Simulation summary

At the HSE06 on r2SCAN geometries level, an O atom (bonded to 1 In and 3 Ga; 2.74 Å from the defect) at interstitial H (charge -1; as a hydroxyl; nearest metals Ga at 2.4 Å, Ga at 2.4 Å, Ga at 2.6 Å, In at 2.9 Å and In at 3.1 Å) in amorphous In-Ga oxide (In:Ga = 1:1) (remark: such values missed their lab check; a learned potential made the glass; it may ionize in a larger cell; metals trap two of the electrons, and in HSE06 such forms are almost never as stable as charge +1; includes a lasting rearrangement of the glass) shows a quadrupole coupling C_Q of ¹⁷O of -3.47 MHz.

At the LAK on r2SCAN geometries level, an O atom (bonded to 2 In and 1 Ga; 2.18 Å from the defect) at interstitial H (charge -1; as a hydroxyl; nearest metals In at 2.5 Å, Ga at 2.6 Å, Ga at 2.7 Å, In at 2.8 Å and Ga at 2.9 Å) in amorphous InGaZnO4 (remark: such values missed their lab check; a learned potential made the glass; metals trap two of the electrons, and in HSE06 such forms are almost never as stable as charge +1) shows a quadrupole coupling C_Q of ¹⁷O of 4.97 MHz.

According to r²SCAN, an O atom (bonded to 1 In and 4 Zn; 2.92 Å from the defect) at an O vacancy holding two H (charge 0; as two H on metals; the missing O was bonded to 1 In and 3 Zn; nearest metals Zn at 2.1 Å, Zn at 2.1 Å, Zn at 2.3 Å, In at 2.3 Å and Zn at 3.2 Å) in amorphous In-Zn mixed oxide with a molar In-to-Zn ratio of 1:3 (remark: such values missed their lab check; a learned potential made the glass) has a quadrupole coupling C_Q of ¹⁷O of 1.54 MHz and a field-gradient asymmetry η of 0.40.

According to r2SCAN with semicore states, an O atom (bonded to 4 In at 2.10 to 2.32 Å) (the lower in coupling of 2 such) in amorphous In2O3 (a-In2O3) (quenched, defect-free, sample ID 3) (remark: such values missed their lab check; a learned potential made the glass) has a quadrupole coupling C_Q of ¹⁷O of -2.48 MHz.

At the HSE06 on r2SCAN geometries level, an O atom (bonded to 1 In, 1 Ga and 1 Zn at 1.82 to 2.19 Å) in amorphous In-Ga-Zn oxide (In:Ga:Zn = 1:1:2) (defect-free, quenched sample 5) (remark: such values missed their lab check; a learned potential made the glass) shows a quadrupole coupling C_Q of ¹⁷O of 4.82 MHz.

At the r²SCAN level, an O atom (bonded to 1 In, 1 Ga and 1 Zn; to 1 In, 1 Ga and 2 Zn without the defect; 2.10 Å from the defect) at an O vacancy holding one H (charge -1; as H on metal; the missing O was bonded to 1 In, 1 Ga and 2 Zn; nearest metals Zn at 1.6 Å, In at 1.6 Å, Zn at 2.1 Å, Zn at 2.4 Å and Ga at 2.9 Å) in amorphous In-Ga-Zn oxide (In:Ga:Zn = 1:1:4) (remark: such values missed their lab check; a learned potential made the glass; it may ionize in a larger cell; metals trap two of the electrons, and in HSE06 such forms are almost never as stable as charge +1) shows a quadrupole coupling C_Q of ¹⁷O of 3.41 MHz and a field-gradient asymmetry η of 0.72.

At the LAK on r2SCAN geometries level, an O atom (bonded to 2 In and 2 Zn at 1.94 to 2.63 Å) in a-In–Ga–Zn–O with cation ratio In:Ga:Zn = 3:1:2 (quenched, defect-free, sample ID 4) (remark: such values missed their lab check; a learned potential made the glass) shows a quadrupole coupling C_Q of ¹⁷O of -2.46 MHz.

According to LAK on r2SCAN geometries, an O atom (bonded to 3 In and 1 Zn; 3.56 Å from the defect) at an O vacancy (charge 0; the missing O was bonded to 3 In; nearest metals In at 2.0 Å, In at 2.1 Å, In at 2.3 Å, In at 2.9 Å and Zn at 3.2 Å) in a-In–Ga–Zn–O with cation ratio In:Ga:Zn = 10:1:1 (remark: such values missed their lab check; a learned potential made the glass; it may ionize in a larger cell) has a quadrupole coupling C_Q of ¹⁷O of -2.63 MHz.

According to LAK on r2SCAN geometries, an O atom (bonded to 1 In, 1 Ga and 2 Zn; 3.08 Å from the defect) at interstitial H (charge -1; as a hydroxyl; nearest metals Ga at 2.4 Å, Zn at 2.6 Å, Zn at 2.8 Å, In at 2.9 Å and Ga at 3.0 Å) in amorphous In-Ga-Zn oxide (In:Ga:Zn = 4:2:3) (remark: such values missed their lab check; a learned potential made the glass; metals trap two of the electrons, and in HSE06 such forms are almost never as stable as charge +1; the sign means little, as η is near 1) has a quadrupole coupling C_Q of ¹⁷O of -2.01 MHz.

At the r²SCAN level, an O atom (bonded to 2 Ga and 1 Zn; 2.44 Å from the defect) at interstitial H (charge -1; as H on metal; nearest metals Ga at 1.6 Å, Ga at 1.9 Å, Ga at 2.6 Å, Zn at 2.7 Å and Zn at 3.2 Å) in amorphous Ga-Zn oxide (Ga:Zn = 2:1) (remark: such values missed their lab check; a learned potential made the glass; usually not the lowest form at this charge) shows a quadrupole coupling C_Q of ¹⁷O of 4.88 MHz and a field-gradient asymmetry η of 0.76.

According to HSE06 on r2SCAN geometries, an O atom (bonded to 2 In and 2 Zn; 2.80 Å from the defect) at an O vacancy (charge 0; the missing O was bonded to 2 In and 2 Zn; nearest metals In at 1.7 Å, Zn at 2.2 Å, In at 2.4 Å, Zn at 2.6 Å and Zn at 3.3 Å) in amorphous In-Zn oxide (In:Zn = 2:1) (remark: such values missed their lab check; a learned potential made the glass) has a quadrupole coupling C_Q of ¹⁷O of -2.73 MHz.

At the HSE06 on r2SCAN geometries level, an O atom (bonded to 2 Ga and 2 Zn; to 1 Ga and 3 Zn without the defect; 1.65 Å from the defect) at an O vacancy holding one H (charge -1; as H on metal; the missing O was bonded to 1 Ga and 3 Zn; nearest metals Ga at 1.6 Å, Zn at 1.6 Å, Ga at 2.0 Å, Ga at 3.2 Å and Ga at 3.3 Å) in a-In–Ga–Zn–O with cation ratio In:Ga:Zn = 1:3:2 (remark: such values missed their lab check; a learned potential made the glass; it may ionize in a larger cell; metals trap two of the electrons, and in HSE06 such forms are almost never as stable as charge +1; the sign means little, as η is near 1) shows a quadrupole coupling C_Q of ¹⁷O of 2.83 MHz.

According to r²SCAN, an O atom (bonded to 3 Ga; 2.41 Å from the defect) at interstitial H (charge -1; as H on metal; nearest metals Ga at 1.6 Å, Ga at 2.3 Å, Ga at 2.6 Å, Ga at 2.7 Å and Ga at 3.1 Å) in amorphous Ga2O3 (a-Ga2O3) (remark: such values missed their lab check; a learned potential made the glass; usually not the lowest form at this charge; includes a lasting rearrangement of the glass) has a quadrupole coupling C_Q of ¹⁷O of 6.38 MHz and a field-gradient asymmetry η of 0.20.

At the LAK on r2SCAN geometries level, an O atom (bonded to 1 In, 1 Ga and 1 Zn; 3.82 Å from the defect) at interstitial H (charge +1; as a hydroxyl; nearest metals Zn at 2.4 Å, Zn at 2.5 Å, Zn at 2.7 Å, Ga at 3.1 Å and Ga at 3.1 Å) in amorphous In-Ga-Zn oxide (In:Ga:Zn = 1:2:1) (remark: such values missed their lab check; a learned potential made the glass) shows a quadrupole coupling C_Q of ¹⁷O of 4.38 MHz.

At the LAK on r2SCAN geometries level, an O atom (bonded to 3 Ga; 3.15 Å from the defect) at interstitial H (charge +1; as a hydroxyl; nearest metals Ga at 2.3 Å, Ga at 2.6 Å, Ga at 2.6 Å, Ga at 2.7 Å and Ga at 2.9 Å) in amorphous In-Ga mixed oxide with a molar In-to-Ga ratio of 1:5 (remark: such values missed their lab check; a learned potential made the glass) shows a quadrupole coupling C_Q of ¹⁷O of 5.22 MHz.

At the HSE06 on r2SCAN geometries level, an O atom (bonded to 2 In and 1 Ga; 3.17 Å from the defect) at interstitial H (charge +1; as a hydroxyl; nearest metals Zn at 2.4 Å, Zn at 2.6 Å, In at 2.7 Å, In at 2.7 Å and In at 2.8 Å) in a-In–Ga–Zn–O with cation ratio In:Ga:Zn = 2:2:1 (remark: such values missed their lab check; a learned potential made the glass) shows a quadrupole coupling C_Q of ¹⁷O of 4.68 MHz.

At the r²SCAN level, an O atom (bonded to 4 In at 2.16 to 2.27 Å) in amorphous In-Ga oxide (In:Ga = 2:1) (defect-free, quenched sample 1) (remark: such values missed their lab check; a learned potential made the glass) shows a quadrupole coupling C_Q of ¹⁷O of 3.11 MHz and a field-gradient asymmetry η of 0.20.

According to r²SCAN, an O atom (bonded to 3 In and 1 Ga; 2.51 Å from the defect) at interstitial H (charge -1; as H on metal; nearest metals Ga at 1.6 Å, Ga at 2.1 Å, Ga at 3.1 Å, In at 3.2 Å and In at 3.2 Å) in a-In–Ga–Zn–O with cation ratio In:Ga:Zn = 3:1:1 (remark: such values missed their lab check; a learned potential made the glass; usually not the lowest form at this charge; the sign means little, as η is near 1) has a quadrupole coupling C_Q of ¹⁷O of 1.55 MHz and a field-gradient asymmetry η of 0.99.

According to r²SCAN, an O atom (bonded to 1 In, 1 Ga and 2 Zn at 1.86 to 2.36 Å) in amorphous In-Ga-Zn oxide (In:Ga:Zn = 1:3:6) (defect-free, quenched sample 4) (remark: such values missed their lab check; a learned potential made the glass; the sign means little, as η is near 1) has a quadrupole coupling C_Q of ¹⁷O of 1.79 MHz and a field-gradient asymmetry η of 0.90.

According to r²SCAN, an O atom (bonded to 3 In; 3.94 Å from the defect) at interstitial H (charge +1; as a hydroxyl; nearest metals Ga at 2.4 Å, In at 2.4 Å, In at 2.7 Å, Zn at 2.8 Å and Zn at 3.0 Å) in amorphous In-Ga-Zn oxide (In:Ga:Zn = 2:1:2) (remark: such values missed their lab check; a learned potential made the glass) has a quadrupole coupling C_Q of ¹⁷O of 4.97 MHz and a field-gradient asymmetry η of 0.23.

At the HSE06 on r2SCAN geometries level, an O atom (bonded to 1 In, 1 Ga and 1 Zn; 3.13 Å from the defect) at interstitial H (charge -1; as a hydroxyl; nearest metals Zn at 2.5 Å, Ga at 2.8 Å, In at 2.8 Å, In at 3.0 Å and In at 3.0 Å) in amorphous In-Ga-Zn oxide (In:Ga:Zn = 2:1:1) (remark: such values missed their lab check; a learned potential made the glass; it may ionize in a larger cell; metals trap two of the electrons, and in HSE06 such forms are almost never as stable as charge +1) shows a quadrupole coupling C_Q of ¹⁷O of 4.12 MHz.

At the LAK on r2SCAN geometries level, an O atom (bonded to 1 In and 3 Zn; 3.46 Å from the defect) at interstitial H (charge +1; as a hydroxyl; nearest metals Zn at 2.5 Å, Zn at 2.5 Å, Zn at 2.6 Å, Zn at 2.7 Å and Zn at 2.8 Å) in amorphous In-Zn mixed oxide with a molar In-to-Zn ratio of 1:5 (remark: such values missed their lab check; a learned potential made the glass; includes a lasting rearrangement of the glass) shows a quadrupole coupling C_Q of ¹⁷O of 3.94 MHz.

At the LAK on r2SCAN geometries level, an O atom (bonded to 3 Ga; to 1 In and 2 Ga without the defect; 3.06 Å from the defect) at an O vacancy (charge 0; the missing O was bonded to 1 In and 2 Ga; nearest metals Ga at 1.6 Å, Ga at 1.8 Å, In at 2.2 Å, Ga at 3.2 Å and Ga at 3.5 Å) in amorphous In-Ga mixed oxide with a molar In-to-Ga ratio of 1:2 (remark: such values missed their lab check; a learned potential made the glass) shows a quadrupole coupling C_Q of ¹⁷O of 5.05 MHz.

According to HSE06 on r2SCAN geometries, an O atom (bonded to 1 Ga and 2 Zn; 3.90 Å from the defect) at an O vacancy (charge 0; the missing O was bonded to 2 Ga and 1 Zn; nearest metals Ga at 1.6 Å, Ga at 1.6 Å, Zn at 2.9 Å, Zn at 3.4 Å and Zn at 3.4 Å) in amorphous Ga-Zn oxide (Ga:Zn = 1:2) (remark: such values missed their lab check; a learned potential made the glass; includes a lasting rearrangement of the glass) has a quadrupole coupling C_Q of ¹⁷O of 5.16 MHz.